Simulation summary

r2SCAN+rVV10 run on F-covered SiO2(0001) (α-quartz, 9.7 F/nm²), etch step (*O)SiF3 + ClF3(g) → *OClF2 + SiF4(g) (ClF3 breaking the last Si-O back bond; once the site has reacted with 1 HF), lateral cell size: 1.44 nm² finished: outward dipole difference per cell, μ_final − μ_initial, between the surfaces after and before the step, with any gaseous product desorbed = -0.02 e Å
r2SCAN+rVV10 run on (2×1)-reconstructed Si(100) surface with each dimer atom capped by a single H, etch step (*Si)2(*SiH)Si(OCH3) + HCl(g) → (*Si)2SiCl(OCH3) + *SiH2 (HCl breaking the Si-Si dimer bond), lateral cell size: 1.18 nm² finished: Δμ_z per cell (TS − initial surface, z pointing out of the surface) = -0.31 e Å, Hirshfeld charge on the reacting Cl atom at the transition state = -0.21 e, Hirshfeld charge on the reacting H atom at the transition state = -0.03 e, Δμ_⊥ per cell (initial surface → adsorbed products, outward positive) = 0.03 e Å